DFT results

With r2SCAN+rVV10, we obtain for one Br atom on free-standing monolayer h-BN with a divacancy (remark: bonds of the sheet break open; only between two bound sites, not for getting free; leaving the opening costs more) a zero-point correction to the barrier to pass through the sheet from where it lands of 0.00 eV.

Calculations on the reaction TiCl3* → TiCl2* + Cl* on Si-terminated TiSi(210) (axes b < c < a) with optB88-vdW//rev-vdW-DF2 (remark: the same calculation in rev-vdW-DF2 missed its lab check) yield an activation barrier from the adsorbed reactant of 0.64 eV.

Calculations on the gas-phase dissociative electron attachment e⁻ + CH2ClCH2Cl → CH2ClCH2⁻ (as loosely held pieces) + Cl (parent molecule: 1,2-dichloroethane) with PBE0-D3(BJ)//ωB97X-D3(BJ) (remark: not checked against measurements) yield a thermochemical threshold energy at 0 K of 0.81 eV.

Calculations on the MoF2 + O⁻ channel of DEA to gaseous MoOF2 with r2SCAN-D4//ωB97X-D3(BJ) (remark: not checked against measurements) yield a thermochemical threshold energy at 0 K of 5.39 eV.

Calculations on the CsCl-type RhAl(110) / 8 N atoms per nm² / CsCl-type RhAl(110) junction (listed from the bottom up, close-packed rows parallel) with LAK + Landauer transport (remark: the same calculation in r2SCAN missed its lab check on sharp joins of pure metals; an idealized interface) yield a specific resistance of 3.71 fΩ m², a mean electron reflection probability of 60.0 % and a Landauer conductance per area of 0.1614 ×10¹⁵ S/m².

Calculations on Ta in place of one Ir atom 3.8 Å below the Ir(100) surface with RPBE on rescaled rev-vdW-DF2 geometries (remark: the same calculation in rev-vdW-DF2 missed its lab check on pure metals; the real surface reconstructs, unlike this one) yield a substitution energy (Ta taken from solid Ta, Ir returned to solid Ir) of -1.89 eV.

With r2SCAN, we obtain for the Sn-O pair (Sn_In–O_i) in bixbyite In2O3 (charge state +1, at the In site coordinated by 6 O at 2.13–2.23 Å) a Bader charge of In (one atom 3.2 Å from the defect's centre) of 1.98 e, a Bader charge of In (one atom 3.3 Å from the defect's centre) of 1.94 e, a Bader charge of In (one atom 3.4 Å from the defect's centre) of 1.94 e, a Bader charge of O (one atom 3.4 Å from the defect's centre) of -1.27 e, a Bader charge of In (one atom 3.5 Å from the defect's centre) of 1.94 e and a Bader charge of O (mean over 2 atoms 3.7 Å from the defect's centre) of -1.28 e.

With PBEsol on r2SCAN+rVV10 geometries, we obtain for a perovskite-type SrTiO3/LaAlO3 superlattice with (111) interfaces (2 and 2 cation planes in turn, stress-free, space group R3, pseudocubic axes a ≤ b ≤ c) (remark: not checked against measurements; functionals give different space groups) a mean Born effective charge of Ti along a of 6.00 e, a mean Born effective charge of Ti along b of 5.99 e, a mean Born effective charge of Ti along c of 6.00 e, a mean Born effective charge of Al along a of 3.42 e, a mean Born effective charge of Al along b of 3.42 e and a mean Born effective charge of Al along c of 3.42 e.

Calculations on Cl on S's site next to interstitial H in 2H-MoS2 [P63/mmc] (2H polytype, at the measured lattice, charge 0, atom: Mo with 1 H at 1.62 Å and 5 S at 2.38 to 2.39 Å, 1.6 Å from the defect) with PBEsol ΔSCF on r2SCAN geometries (remark: such values missed their lab check, which had only other elements) yield a core-level Mo 3d binding-energy shift (relative to the perfect crystal) of -0.63 eV.

With r2SCAN + Boltzmann transport with a constant mean free path, we obtain for hexagonal close-packed Sr (r2SCAN-relaxed structure) (remark: not checked against measurements) a transverse orbital magnetoresistance Δρ/ρ (averaged over three axes, with field times mean free path at 100 T nm) of 3.9 %, a transverse orbital magnetoresistance Δρ/ρ (averaged over three axes, with field times mean free path at 1000 T nm) of 90 %, a longitudinal orbital magnetoresistance Δρ/ρ (averaged over three axes, with field times mean free path at 100 T nm) of 1.5 % and a longitudinal orbital magnetoresistance Δρ/ρ (averaged over three axes, with field times mean free path at 1000 T nm) of 31 %.

With vdW-DF2, we obtain for InMe3 adsorbed on bare TiN(111), ending in Ti (coverage 1.08 per nm², reacted: split into InCH3 (on Ti) and 2 × CH3 (on Ti), 2 In-C bonds opened) (remark: the same calculation in r2SCAN+rVV10 missed its lab check; the program warned about an electronic state; may include a change of the slab's magnetic state) a reactive adsorption energy from the gas (negative if exothermic) of -4.88 eV.

Calculations on an In atom (with a share of the trapped electrons; neighbours O at 2.07, 2.09, 2.09 and 2.31 Å; nearest metal Ga at 2.79 Å; 1.86 Å from the defect) at an O vacancy (charge 0; the missing O was bonded to 3 In and 1 Ga; nearest metals Ga at 1.6 Å, In at 1.9 Å, In at 2.4 Å, In at 2.5 Å and In at 3.7 Å) in amorphous In-Ga-O with In:Ga = 3:1 with HSE06 on r2SCAN geometries (remark: such values missed their lab check, which had only other elements; a learned potential made the glass) yield a quadrupole coupling C_Q of ¹¹⁵In of 193 MHz and a field-gradient asymmetry η of 0.24.

With PBEsol + Landauer transport, we obtain for Ag substituting for Si at the (112)[1-10] symmetric tilt grain boundary in C11b MoSi2 (1.22 solute atoms per nm²) (remark: the same calculation in r2SCAN missed its lab check on pure metals' clean boundaries; may not be converged; sensitive to the cell, as the crystal has few channels) a specific resistance added to the clean boundary's of 0.9 fΩ m², a specific resistance of 14.6 fΩ m², a mean electron reflection probability of 67.8 % and a Landauer conductance per area of 0.04649 ×10¹⁵ S/m².

Calculations on the gas-phase reaction PbCl2 → PbCl + Cl with a collision-limit estimate on r2SCAN-D4//PBE0-D3(BJ) (remark: not checked against measurements; spin-orbit coupling is treated only roughly) yield a log10 of an upper bound on the high-pressure rate constant in s⁻¹ (200 °C) of -21.0, a log10 of an upper bound on the high-pressure rate constant in s⁻¹ (300 °C) of -14.6 and a log10 of an upper bound on the high-pressure rate constant in s⁻¹ (400 °C) of -10.1.

With optB88-vdW//rev-vdW-DF2, we obtain for an adsorbed C atom on Ni/Si-terminated NiSi(111) in the presence of preadsorbed Si (7.8 atoms nm⁻²) (A = 1.16 nm²) (remark: the same calculation in rev-vdW-DF2 missed its lab check on clean surfaces; the surface itself rearranges) a formation energy (against CH4(g) and H2(g)) of 1.48 eV and a change in adsorption energy from the clean surface (positive if weaker) of -0.48 eV.

With ωB97X-D3(BJ), we obtain for gaseous CrCp⁺ (quintet, cation of: (cyclopentadienyl)chromium) a zero-point energy of 2.259 eV.

Calculations on gaseous Co(OMe)2 (name: dimethoxocobalt) with binary-encounter-Bethe (BEB) theory on Hartree-Fock orbitals with an ωB97M-V threshold (remark: not checked against measurements; Hartree-Fock's electronic state may differ from DFT's) yield a total electron-impact ionization cross section at 10 eV of 0.0528 Å², a total electron-impact ionization cross section at 12 eV of 0.284 Å², a total electron-impact ionization cross section at 15 eV of 1.21 Å², a total electron-impact ionization cross section at 20 eV of 3.30 Å², a total electron-impact ionization cross section at 30 eV of 6.87 Å² and a total electron-impact ionization cross section at 50 eV of 10.3 Å².

Calculations on gaseous Ga(SiMe3)Cl2 (name: dichloro(trimethylsilyl)gallium) with ωB97M-V//ωB97X-D3(BJ) (remark: not checked against measurements) yield a vertical ionization energy of 9.63 eV, an adiabatic ionization energy of 8.81 eV, a vertical electron affinity of 0.19 eV, an adiabatic electron affinity of 1.18 eV and an anion vertical detachment energy of 2.21 eV.

Calculations on Al-doped Ge (Fd-3m, 6.8×10²⁰ cm⁻³, 1.56 at.% substitutional Al) (neutral dopants in a periodic supercell, undoped r2SCAN lattice parameters, without SOC, CBM taken at L) with r2SCAN (remark: not checked against measurements) yield an energy of the conduction valley at Γ relative to the band edge (undoped host) of -0.062 eV, a change on doping in the energy of the conduction valley at Γ relative to the band edge of 0.033 eV, an energy of the conduction valley at 0.81 of the way from Γ to X relative to the band edge (undoped host) of 0.346 eV and a change on doping in the energy of the conduction valley at 0.81 of the way from Γ to X relative to the band edge of -0.022 eV.

With HSE06, we obtain for an interstitial Fe atom in wurtzite GaN (charge +2, spin 2, about Cs symmetry, nucleus: N with 1 Fe at 1.93 Å and 4 Ga at 1.99 to 2.20 Å, 1.93 Å from the atom with the most spin) an isotropic ¹⁴N hyperfine coupling a of 4.54 MHz, an axial ¹⁴N hyperfine coupling b (A∥ = a + 2b) of 0.17 MHz, a quadrupole coupling eQVzz/h of ¹⁴N of -0.29 MHz, a field-gradient asymmetry η of 0.37, a net spin on the atom (in its Voronoi cell) of 0.177 electrons and a net s spin on the atom (in its PAW sphere) of 0.008 electrons.

With ωB97X-D3(BJ), we obtain for gaseous MoCl(NCMe)⁻ (quintet, anion of: (acetonitrile)chloromolybdenum) a zero-point energy of 1.236 eV, a lowest harmonic wavenumber of 38 cm-1 and a highest harmonic wavenumber of 3110 cm-1.

With ωB97M-V/C-PCM//B3LYP-D4, we obtain for the aqueous cleavage of the W-O bond of WO2(OH)-OWO2OH (a cluster model of WO3) by H3PO4 (3 further explicit waters, etchant at 1 mol/L, an alternative to the lowest path found, a path on which the metal first binds the new group) (remark: this method missed its lab check; the metal has fewer neighbors than in many solids, so may react far more easily than its film; the metal may hold too few waters; ωB97M-V's barriers on metals are below measured ones; forms with a further bridge, which can be much lower, were left out) a Gibbs energy barrier at 25 °C (largest rise from the reactants or any minimum reached first) of 70.7 kJ/mol.

With PBEsol, we obtain for Hf0.5Zr0.5O2 in the polar orthorhombic Pca2_1 phase (+3% biaxially strained (001) film, disorder represented by a single Hf16Zr16O64 SQS, concerted polarization flip via Pbcm as the oxygens pass between cations from one side of their plane to the other) (remark: the same calculation in r2SCAN+rVV10 missed its lab check; real films switch at far lower fields) an intrinsic coercive field from the path's steepest slope (forward) of 14.8 MV/cm and an intrinsic coercive field from the path's steepest slope (backward) of 14.9 MV/cm.

With r2SCAN+rVV10 on rescaled r2SCAN geometries, we obtain for N trapped at a vacancy of Al in AuAl2 [Fm-3m] (N next to 4 Al, one Au atom moved from its own site to a site of Al) (remark: not checked against measurements) a binding energy of interstitial N to the vacancy (positive if they attract, without zero-point energy) of 1.42 eV and a binding energy of interstitial N to the vacancy (positive if they attract, with zero-point energy from r2SCAN) of 1.42 eV.